Simulation summary

The (110) surface of HfZn₈ (space group I4/mmm, #139) (slab thickness = 11.7 Å) was studied in r2SCAN+SOC, where its surface energy per unit area equals 1.13 J m-2.
Within r2SCAN+D3(BJ)-ATM, the (11-20) surface of B5PAs3Sb (space group R3m) (5.1 Å film) (remark: doubtful: it includes the strain energy of another functional's geometry) is found to have a surface energy per unit area of 1.62 J m-2.
The (100) surface of WSi (space group P4/nmm, #129) (slab thickness = 11.0 Å) was studied in rev-vdW-DF2 (remark: doubtful: it includes the strain energy of another functional's geometry), where its surface energy per unit area equals 3.30 J m-2.
The (100) surface of RaAgSF (space group P4/nmm) (6.4 Å film) was studied in PBEsol, where its surface energy per unit area equals 0.59 J m-2.
The (112̄0) surface of ordered Hg₀.₇₅Zn₀.₂₅Se₀.₅Te₀.₅ (space group R3m, #160) (slab thickness = 4.4 Å) was studied in AM05 (remark: doubtful: it includes the strain energy of another functional's geometry), where its surface energy per unit area equals 0.14 J m-2.
Within MACE-MPA-0 (machine-learned potential), the (101) surface of ScW (space group P4/nmm, #129) (slab thickness = 11.8 Å) is found to have a surface energy per unit area of 1.79 J m-2.
Within rev-vdW-DF2, the (100) surface of WRhPtNi (space group I4̄m2, #119) (slab thickness = 7.6 Å) (remark: doubtful: it includes the strain energy of another functional's geometry) is found to have a surface energy per unit area of 3.02 J m-2.
Within PBEsol, the (100) surface of CaPd₄In₂ (space group P4₂/mnm, #136) (slab thickness = 11.7 Å) is found to have a surface energy per unit area of 1.17 J m-2.
Within LDA, the (110) surface of Mg₂PdBi (space group P4/mmm, #123) (slab thickness = 7.0 Å) (remark: doubtful: it includes the strain energy of another functional's geometry) is found to have a surface energy per unit area of 0.74 J m-2.
The (110) surface of FeCo₃Ge (space group Cmcm, #63) (slab thickness = 7.6 Å) was studied in HSE06 (remark: doubtful: it includes the strain energy of another functional's geometry), where its surface energy per unit area equals 2.03 J m-2.
The (110) surface of Pd₈SbSe₂ (space group C2/m, #12) (slab thickness = 7.7 Å) was studied in HSE06 (remark: doubtful: it includes the strain energy of another functional's geometry), where its surface energy per unit area equals 0.86 J m-2.
Within r2SCAN, the (100) surface of Ir₃Ni (space group I4/mmm, #139) (slab thickness = 7.5 Å) is found to have a surface energy per unit area of 3.02 J m-2.
The (0001) surface of ScFe6Ge4 (space group R-3m) (6.5 Å film) was studied in r2SCAN+rVV10 (remark: not the ground state; doubtful: it includes the strain energy of another functional's geometry), where its surface energy per unit area equals 1.86 J m-2.
The (010) surface of CrIr₅ (space group Cmmm, #65) (slab thickness = 17.0 Å) was studied in MACE-MPA-0 (machine-learned potential), where its surface energy per unit area equals 2.63 J m-2.
Within vdW-DF-cx, the (001) surface of K2CdSnS4 (space group I-42m) (16.8 Å film) (remark: doubtful: it includes the strain energy of another functional's geometry) is found to have a surface energy per unit area of 0.89 J m-2.
The (0001) surface of Ba₃RuN₃ (space group P6₃/m, #176) (slab thickness = 5.5 Å) was studied in HISS (remark: doubtful: it includes the strain energy of another functional's geometry), where its surface energy per unit area equals 0.50 J m-2.
The (101̄0) surface of Sr₂LaAg₆ (space group P6/mmm, #191) (slab thickness = 14.2 Å) was studied in r2SCAN, where its surface energy per unit area equals 0.79 J m-2.
The (100) surface of Ba4Bi2S (space group C2/m) (12.3 Å film) was studied in HSE06, where its surface energy per unit area equals 0.53 J m-2.
The (112̄0) surface of AcScTeO₆ (space group P312, #149) (slab thickness = 8.0 Å) was studied in r2SCAN, where its surface energy per unit area equals 1.35 J m-2.
Within r2SCAN+SOC, the (100) surface of Cs2GeF2Cl4 (space group I4/mmm) (3.5 Å film) (remark: doubtful: it includes the strain energy of another functional's geometry) is found to have a surface energy per unit area of 0.15 J m-2.
Within r2SCAN, the (010) surface of Y₂ZnSn (space group P2₁/m, #11) (slab thickness = 4.2 Å) is found to have a surface energy per unit area of 1.18 J m-2.
The (010) surface of UReB₄ (space group Cmmm, #65) (slab thickness = 9.3 Å) was studied in r2SCAN, where its surface energy per unit area equals 2.78 J m-2.
Within optB88-vdW, the (010) surface of TiSi3C4 (space group Cm) (7.8 Å film) (remark: doubtful: it includes the strain energy of another functional's geometry) is found to have a surface energy per unit area of 2.38 J m-2.
Within LDA, the (11-20) surface of TlPtAsO6 (space group P312) (7.6 Å film) (remark: doubtful: it includes the strain energy of another functional's geometry) is found to have a surface energy per unit area of 1.72 J m-2.
The (112̄0) surface of In₃AlN₃P (space group P3m1, #156) (slab thickness = 3.5 Å) was studied in CHGNet 0.3.0 (machine-learned potential), where its surface energy per unit area equals 0.40 J m-2.
Within SevenNet-l3i5 (machine-learned potential), the (101) surface of MgLa₂P₂ (space group P4/mbm, #127) (slab thickness = 10.6 Å) is found to have a surface energy per unit area of 1.04 J m-2.
The (100) surface of V₂Ni₃ (space group Cmcm, #63) (slab thickness = 6.3 Å) was studied in PBEsol, where its surface energy per unit area equals 3.04 J m-2.
Within MS0, the (100) surface of MgLaZn₂In (space group I4̄m2, #119) (slab thickness = 4.4 Å) (remark: doubtful: it includes the strain energy of another functional's geometry) is found to have a surface energy per unit area of 1.06 J m-2.
The (100) surface of NbCoP (space group Pnma, #62) (slab thickness = 9.1 Å) was studied in PBEsol, where its surface energy per unit area equals 3.04 J m-2.
The (112̄0) surface of ordered AlP₀.₄As₀.₂Sb₀.₄ (space group R3m, #160) (slab thickness = 4.1 Å) was studied in GAM (remark: doubtful: it includes the strain energy of another functional's geometry), where its surface energy per unit area equals 0.37 J m-2.
The (112̄0) surface of Zr₃NbGa₂C₂ (space group P3m1, #156) (slab thickness = 4.9 Å) was studied in r2SCAN, where its surface energy per unit area equals 2.13 J m-2.
Within PBEsol, the (112̄0) surface of PdNiIn₂Bi (space group P3m1, #156) (slab thickness = 8.9 Å) is found to have a surface energy per unit area of 0.79 J m-2.